Computed values

a collision-limit estimate on CCSD(T)//PBE0-D3(BJ) predicts that the gas-phase reaction Ru(C6H6)(C4H6) → Ru(C4H6) + C6H6 (C4H6: butadiene) (remark: not checked against measurements) has a log10 of an upper bound on the high-pressure rate constant in s⁻¹ (200 °C) of -17.4, a log10 of an upper bound on the high-pressure rate constant in s⁻¹ (300 °C) of -11.1 and a log10 of an upper bound on the high-pressure rate constant in s⁻¹ (400 °C) of -6.7. r²SCAN+rVV10//rev-vdW-DF2 predicts that hexagonal ZrP (remark: not checked against measurements) has a formation energy (from solid Zr and black phosphorus) of -1.58 eV per atom. HSE06 ΔSCF predicts that an O atom (bonded to 1 Si at 1.69 Å and 2 Hf at 2.06 to 2.15 Å; 1.9 Å from the defect's centre; 0.2 Å into the monoclinic HfO2 from the interface) at an O vacancy (charge 0; 0.2 Å into the monoclinic HfO2 from the interface) in a stack of interface model of monoclinic HfO2(001) on a-SiO2 (remark: atoms' shifts narrowly missed their lab check; one small model of the interface) has a core-level O 1s binding-energy shift (relative to the mean line inside the monoclinic HfO2 without the defect) of 0.48 eV. r2SCAN predicts that a Ga atom (bonded to 5 O; 3.69 Å from the defect) at interstitial H (charge -1; as a hydroxyl; nearest metals Zn at 2.4 Å, Zn at 2.5 Å, Zn at 2.6 Å, In at 2.8 Å and Zn at 3.1 Å) in amorphous indium gallium zinc oxide with an atomic ratio of In:Ga:Zn = 1:1:2 (remark: not checked against measurements; a learned potential made the glass; it may ionize in a larger cell; metals trap two of the electrons, and in HSE06 such forms are almost never as stable as charge +1; without the cell's charged background, about 0.2 eV higher per unit of positive charge; with the core hole its sign may differ) has an initial-state Ga 1s binding-energy shift (relative to its element's mean in the defect-free film) of -0.08 eV and an initial-state Ga 1s binding-energy shift (relative to the same atom without the defect) of 0.12 eV. r²SCAN with spin–orbit coupling + Boltzmann transport gives Y2Rh3Ge (R-3m) (remark: the same calculation in r2SCAN missed its lab check) a phonon-limited resistivity at 373 K (along a) of 52.9 μΩ cm, a phonon-limited resistivity at 373 K (along c) of 21.2 μΩ cm and a phonon-limited resistivity at 373 K (averaged over directions) of 35.3 μΩ cm. r²SCAN ΔSCF on r²SCAN+rVV10 geometries predicts that a Cl atom (bonded to Ti, and to Al of the surface; one of 2 alike) of intact adsorbed TiCl4 on bare Al(111) surface (0.91 nm⁻² coverage) (remark: not checked against measurements) has a core-level Cl 2p3/2 binding-energy shift (relative to Cl bonded to Ti in gaseous TiCl4, after adding the adsorbate-free surface's work function) of -3.14 eV, an initial-state part of the Cl 2p3/2 shift (relative to Cl bonded to Ti in gaseous TiCl4, after adding the adsorbate-free surface's work function) of -0.90 eV and a final-state (screening) part of the Cl 2p3/2 shift (relative to Cl bonded to Ti in gaseous TiCl4, after adding the adsorbate-free surface's work function) of -2.24 eV. B2GP-PLYP-D3(BJ)//ωB97X-D3(BJ) predicts that the gas-phase dissociative electron attachment e⁻ + AlF → Al + F⁻ (remark: not checked against measurements) has a thermochemical threshold energy at 0 K of 3.54 eV. r2SCAN gives P on Cu sites at the (211) twin boundary in θ-CuAl2 (on the most open Cu site of the GB, 1 solute/0.74 nm²) (remark: not checked against measurements) a segregation energy from a substitutional site in bulk CuAl2 (negative if bound) of 0.00 eV. RPBE-D3//r²SCAN+rVV10 gives BuPO3H2 adsorbed on Si0.5Ge0.5(100)-(2×1), with one H on each dimer atom (coverage 0.41 per nm², intact) (remark: not checked against measurements; one random arrangement of the alloy; at best metastable, as a reacted form is lower in r2SCAN+rVV10) an adsorption energy (negative if bound) of -0.62 eV. LAK + Boltzmann transport with a constant mean free path predicts that Pd3Pb (Pm-3m) (r2SCAN-relaxed structure) (remark: the same calculation in r2SCAN missed its lab check) has an ordinary weak-field Hall coefficient at 295 K (negative if electron-like) of 43.2 ×10⁻¹⁰ m³/C. RPBE//rev-vdW-DF2 predicts that the reaction RuF5* + Si* → RuF4* + SiF* on Ru(0001) has an activation barrier from the separately adsorbed reactants of 0.47 eV. B3LYP-D4/C-PCM with 12 explicit outer waters gives [Pd(C2H8N2)(H2O)2]2+ in water (square planar, singlet, ligand bound by 2 amine N; ligand, in any protonation state: ethylenediamine) (remark: a structure keeps a stray imaginary mode) a mean bond length from Pd to the ligand's amine N of 2.030 Å, a mean bond length from Pd to water of 2.087 Å, a number of hydrogen bonds donated to the outer waters of 7 and a number of hydrogen bonds accepted from the outer waters of 2. r²SCAN-D4//ωB97X-D3(BJ) predicts that the gas-phase dissociative electron attachment e⁻ + ZrCl2(NMe2) → ZrCl(NMe2) + Cl⁻ (remark: not checked against measurements; a ground state's spin is unsure) has a thermochemical threshold energy at 0 K of 1.85 eV. HSE06 ΔSCF gives a Ge atom (bonded to 4 O at 1.73 to 1.76 Å; 1.4 Å into the amorphous GeO2 from the interface) in a stack of nitrided GeO2/Ge(001) (remark: atoms' shifts narrowly missed their lab check; one small model of the interface; includes this model's interface dipole) a core-level Ge 2p binding-energy shift (relative to the mean line inside the Ge) of 2.04 eV. optB88-vdW//rev-vdW-DF2 predicts that the reaction Al(EtCp)I2* → AlI2* + (EtCp)* on Al/Co-terminated CoAl(110) (remark: this method puts whole depositions too far uphill; a bond is so stretched that an adsorbate may be little more than its pieces) has a reaction energy (each species adsorbed separately) of 0.12 eV. scalar-relativistic Hartree-Fock gives an isolated pair of neutral Mn and Cd atoms (lowest electronic state found, relative to the separate atoms) (remark: not checked against measurements) an interaction energy (0.7 Å apart) of 587.1 eV, an interaction energy (0.8 Å apart) of 351.6 eV, an interaction energy (0.9 Å apart) of 222.9 eV, an interaction energy (1 Å apart) of 147.7 eV, an interaction energy (1.1 Å apart) of 101.5 eV and an interaction energy (1.2 Å apart) of 69.68 eV. PBEsol on HSE06 geometries gives a copper substitutional on gallium in hexagonal GaN (charge 0, spin 1, about Cs symmetry, nucleus: N with 3 Ga at 1.95 to 1.96 Å and 1 Cu at 1.99 Å, 1.99 Å from the atom with the most spin, mean of 2 alike) an isotropic ¹⁴N hyperfine coupling a of 12.3 MHz, an axial ¹⁴N hyperfine coupling b (A∥ = a + 2b) of 6.01 MHz, a quadrupole coupling eQVzz/h of ¹⁴N of 1.11 MHz and a net spin on the atom (in its Voronoi cell) of 0.284 electrons. r²SCAN+rVV10 gives the band of the bend of OH bonded to two Zr (the lower in wavenumber of 2 such; 3 modes per cell) on hydroxylated monoclinic ZrO2(-111), with 2.3 terminal OH, 2.3 bridging OH and 2.3 H2O per nm² (1.3 nm² cell) a share of the named motion in the band of 79 %. HSE06 gives a zinc vacancy in InGaZnO4 (P2/m) (Ga and Zn ordered in rows, charge +1, spin 1/2, about C1 symmetry, nucleus: Zn with 5 O at 1.95 to 2.21 Å, 2.87 Å from the atom with the most spin) (remark: the state is in doubt; the isotropic part lacks core polarization) an isotropic ⁶⁷Zn hyperfine coupling a of -0.45 MHz and an axial ⁶⁷Zn hyperfine coupling b (A∥ = a + 2b) of 1.58 MHz. rev-vdW-DF2 predicts that benzotriazole adsorbed on bare Co(0001) (undissociated, 1.19 molecules/nm²) has a shortest bond from adsorbate C to surface Co of 2.02 Å. ωB97M(2)//PBE0-D3(BJ) predicts that the gas-phase reaction Se(OEt)2 + NH3 → Se(NH2)(OEt) + EtOH (remark: not checked against measurements) has a reaction enthalpy at 298 K of 0.3 kJ/mol. RPBE//r²SCAN+rVV10 predicts that the reaction Hf(HCOO)* + 3 F* → Hf vacancy + HfF3(HCOO)(g) at a top Hf atom (originally bonded to 5 F and 1 O) on amorphous HfO2 surface with an F coverage of 6.7 nm⁻² (surface area of 1.19 nm² per cell) (remark: not checked against measurements; one patch of a glass that a learned potential made; the surface is metastable, as it has a lower form) has a desorption energy of the etch product of 1.71 eV. rev-vdW-DF2 predicts that cyclo-[CH2CH2CH2CH2CH2] on Al-terminated Al3Ti(110) has a zero-point energy change on adsorption of 0 eV, a net Bader charge on the adsorbate of -0.09 e, a work function change on adsorption (one adsorbate per 1.4 nm²) of -0.12 eV and a highest harmonic wavenumber of the adsorbate of 2994 cm-1. optB88-vdW//r²SCAN+rVV10 gives H2 adsorbed on a full inhibitor layer of aniline (bound by aniline + OH* → C6H6N* + H2O; 3.9 per nm²) on amorphous Ta2O5 with 4.7 OH per 100 Å² of surface (A = 1.27 nm² per cell) (remark: r2SCAN+rVV10 missed its lab check on layers' densities and losses; one patch of a glass that a learned potential made; the slab has a lower form) a molecular adsorption energy (negative if bound) of -0.08 eV.